Relaxed structures from a DFT study of As substituting for Si at the metastable form of the coincidence interface of C54 TiSi2(001) with N-terminated wurtzite AlN(000-1)

They can include metastable forms and reference structures, such as a clean host or a free molecule. Learned potentials proposed many of the starting structures, and made any amorphous part.

A periodic cell (Al36AsN36Si53Ti27), relaxed in r2SCAN with the first 30 atoms held:
153
Lattice="9.5153 0 0 4.7153 8.2648 0 0.8578 1.5843 25.1035" pbc="T T T"
N 3.264 2.288 20.747
N 4.846 5.055 20.742
N 11.171 5.067 20.727
N 8.016 5.071 20.821
N 9.573 7.799 20.839
N 6.41 7.801 20.876
N 6.425 2.31 20.958
N 9.617 2.317 20.951
N 12.746 7.788 20.97
Al 4.761 3.267 21.393
Al 11.278 3.281 21.377
Al 6.401 5.943 21.395
Al 12.765 5.861 21.38
Al 9.617 5.959 21.353
Al 7.999 8.756 21.404
Al 8.016 3.275 21.486
Al 11.121 8.715 21.503
Al 14.354 8.726 21.539
Si 3.304 4.128 23.579
Ti 5.778 2.685 23.942
Si 5.774 5.519 23.864
Si 10.285 5.495 23.869
Si 7.996 9.505 23.86
Ti 10.445 2.698 23.997
Si 8.1 3.957 23.974
Ti 8.064 6.863 24.004
Ti 12.829 6.898 23.989
Si 5.597 8.288 24.005
Si 10.604 8.311 23.977
Si 12.884 9.576 24.112
Si 3.618 1.807 0.906
Ti 10.818 3.195 0.854
Si 1.373 0.467 0.965
Si 6.075 0.456 1.011
Si 8.42 1.802 1.014
Ti 6.052 3.202 0.967
Si 3.71 4.591 0.961
Si 8.473 4.595 0.973
Si 5.99 5.942 0.993
Si 10.767 5.934 1.005
Ti 8.401 7.328 0.953
Ti 13.175 7.326 1.105
Si 3.728 0.485 3.082
Si 1.265 1.826 3.079
Si 6.029 1.814 3.126
Ti 3.685 3.186 3.098
Ti 8.43 3.213 3.123
Si 6.078 4.595 3.118
Si 10.848 4.554 3.078
Si 8.377 5.95 3.105
Ti 6.026 7.344 3.116
Ti 10.797 7.324 3.13
Si 8.471 0.485 3.159
Si 3.633 5.897 3.154
Ti 2.5 1.142 5.231
Si 4.895 2.532 5.249
Si 9.664 2.526 5.24
Si 2.459 3.87 5.22
Si 7.219 3.916 5.226
Ti 9.62 5.269 5.21
Si 7.26 6.685 5.248
Si 12.024 6.668 5.248
Si 9.552 8.011 5.228
Ti 7.254 1.146 5.264
Ti 4.86 5.275 5.267
Si 4.809 8.019 5.252
Si 7.201 2.582 7.328
Si 9.624 3.932 7.344
Ti 12.025 5.267 7.345
Si 9.629 6.659 7.347
Ti 4.906 1.104 7.379
Ti 9.692 1.139 7.404
Si 2.543 2.537 7.359
Si 4.838 3.88 7.388
Ti 7.202 5.298 7.382
Si 4.861 6.732 7.387
Si 7.192 8.005 7.392
Si 11.938 7.976 7.405
Si 3.715 1.892 9.417
As 8.412 1.865 9.387
Si 10.834 5.944 9.416
Ti 10.791 3.19 9.486
Si 3.79 4.671 9.5
Si 8.503 4.688 9.45
Si 5.939 6.09 9.53
Ti 6.109 3.256 9.552
Ti 8.327 7.28 9.583
Si 10.664 8.481 9.585
Ti 13.106 7.415 9.685
Si 6.097 8.591 9.777
Ti 4.141 3.197 11.481
Ti 9.64 5.661 11.546
Si 6.925 0.945 11.606
Ti 8.317 3.209 11.552
Si 6.997 5.43 11.563
Si 8.082 8.935 11.589
Si 9.367 0.795 11.659
Si 12.39 5.613 11.708
Si 11.172 3.534 11.936
N 6.431 5.905 13.337
N 7.979 8.689 13.436
N 11.189 8.75 13.359
N 14.355 8.684 13.44
N 4.8 3.202 13.49
N 12.765 5.971 13.507
N 8.041 3.183 13.609
N 9.607 6.001 13.589
N 11.152 3.199 13.709
Al 6.412 7.727 13.95
Al 6.414 2.331 14.004
Al 4.844 5.023 13.985
Al 8.039 5.022 14.016
Al 9.602 7.814 13.988
Al 12.752 7.794 14.004
Al 9.575 2.246 14.111
Al 3.258 2.265 14.06
Al 11.158 5.085 14.115
N 6.427 2.28 15.919
N 7.999 5.046 15.935
N 4.844 5.053 15.904
N 6.4 7.782 15.87
N 9.597 7.838 15.901
N 12.746 7.817 15.903
N 3.26 2.267 15.954
N 9.596 2.251 15.99
N 11.187 5.056 15.993
Al 4.853 3.203 16.461
Al 8.007 3.201 16.488
Al 11.18 3.195 16.482
Al 6.425 5.964 16.476
Al 9.579 5.99 16.455
Al 12.777 5.985 16.477
Al 7.986 8.701 16.473
Al 11.17 8.737 16.51
Al 14.335 8.698 16.52
N 4.864 3.209 18.361
N 8.016 3.207 18.416
N 11.179 3.205 18.375
N 6.427 5.982 18.366
N 9.581 5.989 18.352
N 12.776 5.997 18.367
N 7.984 8.703 18.368
N 11.178 8.731 18.426
N 14.333 8.715 18.432
Al 3.265 2.287 18.88
Al 4.844 5.053 18.883
Al 8.011 5.058 18.919
Al 11.176 5.06 18.855
Al 9.576 7.805 18.939
Al 6.433 2.303 18.994
Al 9.611 2.296 18.991
Al 6.41 7.798 18.973
Al 12.755 7.799 19.016

A periodic cell (Al36AsN36Si53Ti27), relaxed in r2SCAN with the first 30 atoms held:
153
Lattice="9.5153 0 0 4.7153 8.2648 0 0.8578 1.5843 25.1035" pbc="T T T"
N 3.264 2.288 20.747
N 4.846 5.055 20.742
N 11.171 5.067 20.727
N 8.016 5.071 20.821
N 9.573 7.799 20.839
N 6.41 7.801 20.876
N 6.425 2.31 20.958
N 9.617 2.317 20.951
N 12.746 7.788 20.97
Al 4.761 3.267 21.393
Al 11.278 3.281 21.377
Al 6.401 5.943 21.395
Al 12.765 5.861 21.38
Al 9.617 5.959 21.353
Al 7.999 8.756 21.404
Al 8.016 3.275 21.486
Al 11.121 8.715 21.503
Al 14.354 8.726 21.539
Si 3.304 4.128 23.579
Ti 5.778 2.685 23.942
Si 5.774 5.519 23.864
Si 10.285 5.495 23.869
Si 7.996 9.505 23.86
Ti 10.445 2.698 23.997
Si 8.1 3.957 23.974
Ti 8.064 6.863 24.004
Ti 12.829 6.898 23.989
Si 5.597 8.288 24.005
Si 10.604 8.311 23.977
Si 12.884 9.576 24.112
Si 3.621 1.808 0.906
Ti 10.823 3.197 0.854
Si 1.376 0.468 0.965
Si 6.079 0.46 1.01
Si 8.424 1.806 1.015
Ti 6.055 3.205 0.966
Si 3.714 4.595 0.96
Si 8.476 4.596 0.973
Si 5.992 5.942 0.996
Si 10.772 5.939 1.004
Ti 8.404 7.329 0.954
Ti 13.179 7.33 1.104
Si 3.738 0.486 3.082
Si 1.274 1.829 3.08
Si 6.037 1.816 3.124
Ti 3.696 3.188 3.094
Ti 8.439 3.216 3.127
Si 6.095 4.595 3.119
Si 10.851 4.559 3.074
Si 8.39 5.949 3.106
Ti 6.036 7.346 3.116
Ti 10.808 7.328 3.13
Si 8.481 0.488 3.159
Si 3.642 5.903 3.151
Ti 2.514 1.143 5.229
Si 4.911 2.541 5.248
Si 9.673 2.526 5.243
Si 2.474 3.896 5.197
Si 7.225 3.894 5.249
Ti 9.63 5.268 5.217
Si 7.275 6.679 5.243
Si 12.031 6.673 5.248
Si 9.565 8.011 5.229
Ti 7.263 1.15 5.261
Ti 4.874 5.278 5.259
Si 4.824 8.026 5.251
Si 2.521 2.582 7.308
Ti 12.038 5.268 7.34
Si 9.642 6.663 7.347
Ti 4.93 1.107 7.38
Ti 9.707 1.144 7.404
Si 7.268 2.543 7.379
Si 4.878 3.905 7.377
Si 9.611 3.912 7.365
Ti 7.228 5.301 7.383
Si 4.884 6.726 7.383
Si 7.184 7.981 7.373
Si 12.008 8.006 7.402
As 3.728 1.862 9.41
Si 8.434 1.874 9.396
Si 10.839 5.935 9.415
Ti 10.827 3.184 9.492
Si 8.505 4.642 9.459
Si 3.825 4.732 9.514
Si 5.971 6.084 9.526
Si 10.782 8.454 9.543
Ti 6.119 3.243 9.561
Ti 8.342 7.313 9.585
Ti 13.128 7.392 9.687
Si 6.018 8.574 9.755
Ti 4.115 3.178 11.483
Ti 9.64 5.679 11.549
Si 9.362 0.819 11.632
Si 6.935 0.983 11.565
Ti 8.321 3.226 11.556
Si 7.002 5.444 11.571
Si 12.391 5.606 11.719
Si 8.01 8.928 11.651
Si 11.151 3.546 11.942
N 6.423 5.908 13.341
N 11.184 8.76 13.343
N 14.348 8.697 13.423
N 4.787 3.202 13.478
N 12.761 5.976 13.511
N 7.965 8.675 13.482
N 8.035 3.189 13.62
N 9.604 6.006 13.593
N 11.151 3.202 13.71
Al 6.408 2.332 13.998
Al 4.837 5.022 13.983
Al 8.035 5.028 14.02
Al 6.393 7.726 13.964
Al 9.604 7.818 13.993
Al 12.743 7.806 13.991
Al 3.25 2.261 14.068
Al 9.569 2.251 14.113
Al 11.154 5.09 14.118
N 6.42 2.282 15.916
N 4.84 5.052 15.902
N 7.995 5.051 15.938
N 6.387 7.782 15.881
N 9.596 7.839 15.907
N 12.742 7.821 15.896
N 3.256 2.27 15.96
N 9.593 2.253 15.992
N 11.183 5.058 15.996
Al 4.849 3.205 16.464
Al 8.002 3.203 16.484
Al 11.176 3.198 16.485
Al 6.419 5.964 16.479
Al 9.576 5.993 16.458
Al 12.774 5.989 16.473
Al 7.981 8.701 16.472
Al 11.167 8.74 16.509
Al 14.327 8.701 16.523
N 4.862 3.21 18.363
N 8.014 3.208 18.414
N 11.177 3.206 18.378
N 6.424 5.981 18.369
N 9.579 5.99 18.355
N 12.774 5.999 18.365
N 7.981 8.704 18.368
N 11.176 8.733 18.427
N 14.329 8.716 18.435
Al 3.262 2.287 18.88
Al 4.841 5.054 18.883
Al 8.009 5.059 18.919
Al 11.174 5.061 18.854
Al 9.574 7.806 18.938
Al 6.432 2.304 18.994
Al 9.608 2.298 18.991
Al 6.407 7.799 18.973
Al 12.752 7.8 19.017

A periodic cell (Al36AsN36Si53Ti27), relaxed in r2SCAN with the first 30 atoms held:
153
Lattice="9.5153 0 0 4.7153 8.2648 0 0.8578 1.5843 25.1035" pbc="T T T"
N 3.264 2.288 20.747
N 4.846 5.055 20.742
N 11.171 5.067 20.727
N 8.016 5.071 20.821
N 9.573 7.799 20.839
N 6.41 7.801 20.876
N 6.425 2.31 20.958
N 9.617 2.317 20.951
N 12.746 7.788 20.97
Al 4.761 3.267 21.393
Al 11.278 3.281 21.377
Al 6.401 5.943 21.395
Al 12.765 5.861 21.38
Al 9.617 5.959 21.353
Al 7.999 8.756 21.404
Al 8.016 3.275 21.486
Al 11.121 8.715 21.503
Al 14.354 8.726 21.539
Si 3.304 4.128 23.579
Ti 5.778 2.685 23.942
Si 5.774 5.519 23.864
Si 10.285 5.495 23.869
Si 7.996 9.505 23.86
Ti 10.445 2.698 23.997
Si 8.1 3.957 23.974
Ti 8.064 6.863 24.004
Ti 12.829 6.898 23.989
Si 5.597 8.288 24.005
Si 10.604 8.311 23.977
Si 12.884 9.576 24.112
Si 3.614 1.802 0.903
Ti 10.815 3.189 0.854
Si 6.07 0.448 1.01
Si 1.368 0.459 0.965
Si 8.417 1.797 1.014
Ti 6.048 3.197 0.965
Si 3.707 4.587 0.961
Si 8.47 4.589 0.975
Si 5.984 5.933 0.996
Si 10.762 5.926 1.005
Ti 8.397 7.319 0.954
Ti 13.171 7.319 1.105
Si 3.716 0.478 3.079
Si 1.257 1.819 3.078
Si 6.021 1.808 3.116
Ti 3.675 3.18 3.096
Ti 8.422 3.206 3.126
Si 10.84 4.549 3.082
Si 6.075 4.588 3.121
Si 8.373 5.941 3.111
Ti 6.021 7.336 3.118
Ti 10.794 7.315 3.129
Si 8.467 0.476 3.157
Si 3.626 5.89 3.158
Ti 2.49 1.134 5.231
Si 4.888 2.522 5.235
Si 9.657 2.51 5.238
Si 2.452 3.861 5.227
Si 7.206 3.885 5.244
Ti 9.611 5.253 5.222
Si 9.547 8.015 5.207
Ti 7.242 1.137 5.253
Ti 4.854 5.262 5.271
Si 7.25 6.673 5.251
Si 12.012 6.657 5.257
Si 4.801 8.009 5.253
Si 9.562 6.679 7.306
Ti 4.879 1.095 7.357
Ti 9.677 1.128 7.401
Si 2.524 2.532 7.366
Si 7.252 2.533 7.365
Si 4.853 3.845 7.376
Si 9.58 3.871 7.356
Ti 7.191 5.291 7.382
Ti 12.008 5.26 7.368
Si 4.851 6.717 7.391
Si 7.162 7.997 7.397
Si 11.975 8.018 7.396
Si 8.397 1.843 9.396
Si 3.695 1.873 9.418
As 10.799 5.946 9.431
Ti 10.77 3.158 9.509
Si 3.864 4.632 9.495
Si 8.413 4.577 9.451
Si 5.941 6.09 9.543
Si 10.729 8.662 9.508
Ti 6.106 3.193 9.567
Ti 8.332 7.267 9.576
Ti 13.079 7.376 9.695
Si 6.048 8.597 9.731
Ti 4.166 3.18 11.49
Ti 9.635 5.644 11.548
Si 9.365 0.817 11.607
Si 6.928 0.982 11.573
Ti 8.319 3.221 11.564
Si 6.995 5.444 11.575
Si 8.089 8.913 11.583
Si 12.469 5.616 11.747
Si 11.213 3.554 11.94
N 6.434 5.912 13.345
N 11.193 8.759 13.343
N 7.979 8.693 13.432
N 14.356 8.701 13.407
N 4.809 3.2 13.502
N 12.776 5.976 13.54
N 8.046 3.185 13.622
N 9.613 6.003 13.578
N 11.157 3.21 13.709
Al 6.408 7.737 13.942
Al 6.421 2.329 14.009
Al 4.853 5.021 13.997
Al 8.044 5.026 14.018
Al 9.609 7.819 13.978
Al 12.756 7.81 13.994
Al 3.262 2.268 14.061
Al 9.582 2.251 14.111
Al 11.162 5.093 14.122
N 6.431 2.281 15.923
N 4.851 5.054 15.912
N 8.004 5.052 15.936
N 6.399 7.788 15.865
N 9.6 7.84 15.895
N 12.751 7.825 15.898
N 3.263 2.27 15.955
N 9.603 2.253 15.989
N 11.188 5.061 15.998
Al 4.857 3.204 16.463
Al 8.012 3.204 16.486
Al 11.184 3.199 16.485
Al 6.429 5.969 16.476
Al 9.581 5.995 16.458
Al 12.782 5.991 16.473
Al 7.988 8.703 16.47
Al 11.173 8.739 16.509
Al 14.338 8.703 16.521
N 4.865 3.21 18.363
N 8.019 3.209 18.414
N 11.181 3.207 18.376
N 6.429 5.985 18.366
N 9.582 5.992 18.354
N 12.778 6 18.365
N 7.986 8.704 18.365
N 11.179 8.732 18.426
N 14.334 8.717 18.433
Al 3.266 2.288 18.88
Al 4.846 5.055 18.881
Al 8.012 5.06 18.919
Al 11.178 5.062 18.854
Al 9.578 7.807 18.94
Al 6.435 2.304 18.994
Al 9.612 2.298 18.991
Al 6.411 7.8 18.974
Al 12.757 7.801 19.016

A periodic cell (Al36AsN36Si53Ti27), relaxed in r2SCAN with the first 30 atoms held:
153
Lattice="9.5153 0 0 4.7153 8.2648 0 0.8578 1.5843 25.1035" pbc="T T T"
N 3.264 2.288 20.747
N 4.846 5.055 20.742
N 11.171 5.067 20.727
N 8.016 5.071 20.821
N 9.573 7.799 20.839
N 6.41 7.801 20.876
N 6.425 2.31 20.958
N 9.617 2.317 20.951
N 12.746 7.788 20.97
Al 4.761 3.267 21.393
Al 11.278 3.281 21.377
Al 6.401 5.943 21.395
Al 12.765 5.861 21.38
Al 9.617 5.959 21.353
Al 7.999 8.756 21.404
Al 8.016 3.275 21.486
Al 11.121 8.715 21.503
Al 14.354 8.726 21.539
Si 3.304 4.128 23.579
Ti 5.778 2.685 23.942
Si 5.774 5.519 23.864
Si 10.285 5.495 23.869
Si 7.996 9.505 23.86
Ti 10.445 2.698 23.997
Si 8.1 3.957 23.974
Ti 8.064 6.863 24.004
Ti 12.829 6.898 23.989
Si 5.597 8.288 24.005
Si 10.604 8.311 23.977
Si 12.884 9.576 24.112
Si 3.613 1.798 0.906
Ti 10.815 3.188 0.854
Si 6.07 0.447 1.01
Si 1.368 0.458 0.965
Si 8.417 1.798 1.013
Ti 6.047 3.195 0.967
Si 3.706 4.585 0.962
Si 8.469 4.587 0.975
Si 5.983 5.93 0.996
Si 10.763 5.926 1.005
Ti 8.396 7.318 0.955
Ti 13.171 7.318 1.105
Si 3.723 0.474 3.083
Si 1.257 1.819 3.075
Si 6.02 1.803 3.123
Ti 3.677 3.177 3.097
Ti 8.42 3.205 3.13
Si 10.84 4.548 3.08
Si 6.076 4.584 3.124
Si 8.371 5.937 3.111
Ti 6.022 7.334 3.115
Ti 10.79 7.315 3.131
Si 8.457 0.478 3.155
Si 3.625 5.89 3.156
Ti 2.489 1.127 5.226
Si 4.888 2.514 5.244
Si 9.654 2.507 5.237
Si 2.449 3.855 5.218
Ti 9.611 5.251 5.219
Si 4.803 8.023 5.234
Si 9.543 7.994 5.231
Ti 7.241 1.136 5.263
Si 7.205 3.881 5.26
Ti 4.851 5.256 5.267
Si 7.252 6.664 5.252
Si 12.009 6.663 5.252
Ti 12.015 5.258 7.337
Si 9.615 6.644 7.348
Si 4.814 6.744 7.334
Ti 4.895 1.086 7.379
Ti 9.663 1.124 7.397
Si 2.536 2.519 7.358
Si 7.239 2.527 7.382
Si 4.842 3.84 7.376
Si 9.612 3.882 7.354
Ti 7.183 5.294 7.414
Si 7.172 8.004 7.382
Si 11.947 7.999 7.428
Si 3.695 1.85 9.428
Si 8.406 1.866 9.395
Si 8.543 4.596 9.45
Si 10.823 5.929 9.407
Ti 10.788 3.165 9.515
Si 3.67 4.551 9.468
Ti 6.096 3.237 9.569
As 5.904 6.064 9.585
Ti 8.302 7.258 9.573
Si 10.676 8.48 9.574
Ti 13.107 7.382 9.688
Si 6.083 8.718 9.717
Ti 4.147 3.186 11.485
Ti 9.643 5.679 11.544
Si 9.356 0.797 11.601
Si 6.927 0.99 11.562
Ti 8.309 3.22 11.56
Si 7.034 5.432 11.605
Si 8.09 8.902 11.582
Si 12.419 5.634 11.713
Si 11.192 3.569 11.944
N 6.436 5.915 13.338
N 11.195 8.765 13.343
N 7.986 8.697 13.429
N 14.361 8.707 13.404
N 4.805 3.208 13.492
N 12.774 5.983 13.518
N 8.049 3.189 13.623
N 9.617 6.011 13.591
N 11.158 3.213 13.712
Al 6.412 7.742 13.939
Al 6.421 2.334 14.002
Al 4.847 5.029 13.988
Al 8.055 5.028 14.027
Al 9.616 7.826 13.985
Al 12.758 7.814 13.988
Al 3.262 2.274 14.06
Al 9.584 2.254 14.112
Al 11.168 5.099 14.12
N 6.43 2.286 15.919
N 4.85 5.059 15.904
N 8.004 5.055 15.939
N 6.401 7.79 15.862
N 9.602 7.846 15.899
N 12.752 7.828 15.894
N 3.265 2.273 15.954
N 9.603 2.256 15.99
N 11.192 5.064 15.998
Al 4.858 3.208 16.461
Al 8.012 3.206 16.486
Al 11.185 3.202 16.483
Al 6.429 5.972 16.475
Al 9.585 5.999 16.457
Al 12.783 5.995 16.473
Al 7.99 8.707 16.471
Al 11.175 8.744 16.508
Al 14.339 8.705 16.519
N 4.866 3.212 18.361
N 8.019 3.21 18.414
N 11.182 3.209 18.375
N 6.429 5.986 18.365
N 9.583 5.993 18.353
N 12.78 6.002 18.365
N 7.986 8.706 18.366
N 11.181 8.734 18.425
N 14.335 8.718 18.432
Al 3.267 2.29 18.88
Al 4.846 5.057 18.882
Al 8.013 5.062 18.919
Al 11.179 5.064 18.854
Al 9.579 7.808 18.939
Al 6.436 2.306 18.994
Al 9.613 2.3 18.99
Al 6.412 7.801 18.974
Al 12.757 7.803 19.016

A periodic cell (Al36AsN36Si53Ti27), relaxed in r2SCAN with the first 30 atoms held:
153
Lattice="9.5153 0 0 4.7153 8.2648 0 0.8578 1.5843 25.1035" pbc="T T T"
N 3.264 2.288 20.747
N 4.846 5.055 20.742
N 11.171 5.067 20.727
N 8.016 5.071 20.821
N 9.573 7.799 20.839
N 6.41 7.801 20.876
N 6.425 2.31 20.958
N 9.617 2.317 20.951
N 12.746 7.788 20.97
Al 4.761 3.267 21.393
Al 11.278 3.281 21.377
Al 6.401 5.943 21.395
Al 12.765 5.861 21.38
Al 9.617 5.959 21.353
Al 7.999 8.756 21.404
Al 8.016 3.275 21.486
Al 11.121 8.715 21.503
Al 14.354 8.726 21.539
Si 3.304 4.128 23.579
Ti 5.778 2.685 23.942
Si 5.774 5.519 23.864
Si 10.285 5.495 23.869
Si 7.996 9.505 23.86
Ti 10.445 2.698 23.997
Si 8.1 3.957 23.974
Ti 8.064 6.863 24.004
Ti 12.829 6.898 23.989
Si 5.597 8.288 24.005
Si 10.604 8.311 23.977
Si 12.884 9.576 24.112
Si 3.607 1.787 0.904
Ti 10.807 3.176 0.854
Si 1.361 0.446 0.964
Si 6.064 0.434 1.01
Si 8.409 1.782 1.013
Ti 6.038 3.182 0.964
Si 3.699 4.573 0.96
Si 8.461 4.572 0.973
Si 5.975 5.918 0.993
Si 10.756 5.914 1.003
Ti 8.389 7.306 0.953
Ti 13.164 7.306 1.102
Si 3.708 0.457 3.084
Si 1.243 1.802 3.076
Si 6.007 1.788 3.119
Ti 3.664 3.16 3.094
Ti 8.409 3.188 3.126
Si 10.827 4.532 3.08
Si 6.062 4.568 3.116
Si 3.611 5.874 3.149
Si 8.361 5.92 3.104
Ti 6.006 7.319 3.112
Ti 10.775 7.299 3.129
Si 8.45 0.459 3.156
Ti 2.473 1.107 5.224
Si 4.872 2.49 5.241
Si 9.634 2.481 5.242
Si 2.429 3.828 5.214
Si 7.182 3.857 5.241
Ti 9.59 5.225 5.218
Si 7.228 6.632 5.232
Si 11.991 6.631 5.243
Si 4.782 7.985 5.247
Si 9.527 7.974 5.233
Ti 7.223 1.107 5.255
Ti 4.83 5.231 5.258
Ti 11.986 5.224 7.329
Si 9.598 6.611 7.348
Si 7.17 7.95 7.339
Ti 4.857 1.063 7.386
Ti 9.635 1.096 7.409
Si 2.5 2.498 7.366
Si 7.21 2.506 7.351
Si 4.816 3.829 7.37
Si 9.578 3.853 7.367
Ti 7.177 5.262 7.384
Si 4.828 6.676 7.371
Si 11.947 7.964 7.402
Si 8.309 1.845 9.387
Si 10.797 5.88 9.393
Si 3.679 1.888 9.455
Ti 10.746 3.118 9.532
Ti 6.075 3.21 9.535
Si 3.724 4.61 9.474
Si 8.471 4.593 9.456
Si 5.885 5.952 9.52
Si 10.696 8.444 9.525
Ti 8.293 7.237 9.559
Ti 13.074 7.347 9.697
As 5.998 8.631 9.71
Ti 4.248 3.213 11.486
Ti 9.632 5.673 11.53
Si 9.205 0.795 11.596
Si 6.719 1.012 11.621
Ti 8.241 3.205 11.558
Si 6.999 5.479 11.566
Si 8.545 8.842 11.586
Si 12.441 5.665 11.73
Si 11.244 3.597 11.93
N 6.443 5.946 13.336
N 8.036 8.736 13.386
N 14.354 8.729 13.375
N 11.194 8.776 13.42
N 4.829 3.241 13.525
N 12.774 6 13.531
N 8.051 3.204 13.62
N 9.621 6.016 13.59
N 11.174 3.223 13.7
Al 6.435 7.782 13.893
Al 6.43 2.355 14.04
Al 8.05 5.046 14.015
Al 4.86 5.061 14
Al 9.626 7.824 14.025
Al 12.766 7.829 14.006
Al 3.285 2.3 14.064
Al 9.593 2.273 14.1
Al 11.17 5.106 14.124
N 6.415 7.815 15.834
N 6.44 2.3 15.943
N 4.857 5.079 15.914
N 8.008 5.066 15.935
N 9.604 7.85 15.923
N 12.763 7.839 15.906
N 3.274 2.285 15.955
N 9.61 2.27 15.981
N 11.197 5.073 16.002
Al 4.864 3.226 16.467
Al 8.021 3.22 16.491
Al 11.192 3.211 16.483
Al 6.437 5.994 16.467
Al 9.587 6.001 16.466
Al 12.788 6.007 16.48
Al 7.993 8.72 16.476
Al 14.351 8.719 16.515
Al 11.183 8.754 16.518
N 4.869 3.221 18.366
N 8.025 3.218 18.417
N 11.185 3.214 18.375
N 6.433 5.998 18.361
N 9.586 5.997 18.359
N 12.781 6.009 18.37
N 7.988 8.714 18.368
N 11.184 8.74 18.431
N 14.341 8.726 18.429
Al 3.27 2.297 18.882
Al 4.85 5.065 18.882
Al 8.014 5.069 18.921
Al 11.182 5.069 18.856
Al 9.581 7.813 18.94
Al 6.439 2.313 18.994
Al 9.617 2.306 18.993
Al 6.415 7.809 18.976
Al 12.762 7.809 19.017

A periodic cell (Al36AsN36Si53Ti27), relaxed in r2SCAN with the first 30 atoms held:
153
Lattice="9.5153 0 0 4.7153 8.2648 0 0.8578 1.5843 25.1035" pbc="T T T"
N 3.264 2.288 20.747
N 4.846 5.055 20.742
N 11.171 5.067 20.727
N 8.016 5.071 20.821
N 9.573 7.799 20.839
N 6.41 7.801 20.876
N 6.425 2.31 20.958
N 9.617 2.317 20.951
N 12.746 7.788 20.97
Al 4.761 3.267 21.393
Al 11.278 3.281 21.377
Al 6.401 5.943 21.395
Al 12.765 5.861 21.38
Al 9.617 5.959 21.353
Al 7.999 8.756 21.404
Al 8.016 3.275 21.486
Al 11.121 8.715 21.503
Al 14.354 8.726 21.539
Si 3.304 4.128 23.579
Ti 5.778 2.685 23.942
Si 5.774 5.519 23.864
Si 10.285 5.495 23.869
Si 7.996 9.505 23.86
Ti 10.445 2.698 23.997
Si 8.1 3.957 23.974
Ti 8.064 6.863 24.004
Ti 12.829 6.898 23.989
Si 5.597 8.288 24.005
Si 10.604 8.311 23.977
Si 12.884 9.576 24.112
Si 3.618 1.799 0.907
Ti 10.817 3.188 0.855
Si 6.074 0.447 1.01
Si 1.371 0.455 0.963
Si 8.42 1.795 1.014
Ti 6.05 3.195 0.967
Si 3.711 4.586 0.961
Si 8.472 4.588 0.974
Si 5.986 5.931 0.997
Si 10.766 5.926 1.006
Ti 8.399 7.318 0.955
Ti 13.174 7.317 1.105
Si 3.733 0.473 3.083
Si 1.274 1.815 3.074
Si 6.03 1.804 3.123
Ti 3.688 3.176 3.098
Ti 8.43 3.205 3.125
Si 10.85 4.545 3.083
Si 6.087 4.584 3.124
Si 8.381 5.937 3.111
Ti 6.032 7.333 3.119
Ti 10.803 7.314 3.132
Si 8.475 0.473 3.156
Si 3.636 5.887 3.156
Ti 2.505 1.123 5.231
Si 4.904 2.518 5.245
Si 9.664 2.486 5.217
Si 2.466 3.852 5.224
Ti 9.622 5.251 5.221
Si 9.554 7.997 5.229
Ti 7.255 1.13 5.257
Si 7.216 3.877 5.254
Ti 4.863 5.255 5.27
Si 7.264 6.666 5.255
Si 12.024 6.656 5.251
Si 4.813 8.004 5.251
Si 9.677 3.848 7.309
Ti 12.032 5.251 7.343
Si 9.666 6.665 7.34
Ti 4.913 1.091 7.375
Ti 9.699 1.129 7.397
Si 2.57 2.516 7.363
Si 7.269 2.51 7.367
Si 4.873 3.857 7.389
Ti 7.215 5.286 7.403
Si 4.867 6.714 7.381
Si 7.196 7.989 7.4
Si 11.979 7.992 7.421
Si 8.408 1.781 9.398
Si 3.736 1.879 9.421
Si 10.894 5.976 9.429
Ti 10.802 3.17 9.496
As 8.496 4.615 9.461
Si 3.792 4.652 9.489
Ti 6.125 3.212 9.564
Si 5.908 6.113 9.555
Ti 8.336 7.26 9.577
Si 10.712 8.521 9.557
Ti 13.124 7.386 9.697
Si 6.06 8.615 9.741
Ti 4.147 3.201 11.477
Ti 9.636 5.678 11.539
Si 9.359 0.818 11.623
Si 6.928 0.987 11.574
Ti 8.307 3.221 11.556
Si 6.963 5.468 11.609
Si 8.076 8.935 11.578
Si 12.405 5.635 11.717
Si 11.179 3.569 11.934
N 11.185 8.772 13.347
N 6.418 5.925 13.355
N 7.971 8.703 13.428
N 14.349 8.709 13.419
N 4.796 3.217 13.493
N 12.759 5.988 13.518
N 8.037 3.198 13.611
N 9.602 6.017 13.58
N 11.148 3.218 13.704
Al 6.401 7.751 13.949
Al 6.41 2.343 14.003
Al 4.832 5.035 13.995
Al 8.038 5.037 14.021
Al 9.601 7.832 13.979
Al 12.746 7.818 13.993
Al 3.253 2.279 14.056
Al 9.573 2.262 14.108
Al 11.152 5.103 14.115
N 6.424 2.291 15.919
N 4.84 5.063 15.909
N 7.997 5.058 15.936
N 6.394 7.795 15.869
N 9.593 7.849 15.896
N 12.743 7.831 15.897
N 3.256 2.277 15.951
N 9.594 2.262 15.987
N 11.182 5.068 15.994
Al 4.85 3.212 16.461
Al 8.005 3.211 16.487
Al 11.178 3.206 16.482
Al 6.421 5.976 16.475
Al 9.576 6.003 16.457
Al 12.773 5.998 16.475
Al 7.983 8.712 16.471
Al 11.167 8.748 16.507
Al 14.331 8.71 16.519
N 4.862 3.214 18.361
N 8.015 3.213 18.415
N 11.178 3.211 18.375
N 6.425 5.988 18.366
N 9.579 5.995 18.353
N 12.774 6.004 18.366
N 7.982 8.709 18.366
N 11.175 8.737 18.424
N 14.33 8.721 18.432
Al 3.263 2.292 18.88
Al 4.842 5.058 18.881
Al 8.009 5.064 18.919
Al 11.174 5.066 18.854
Al 9.575 7.811 18.939
Al 6.432 2.308 18.993
Al 9.609 2.302 18.991
Al 6.408 7.803 18.973
Al 12.753 7.805 19.016
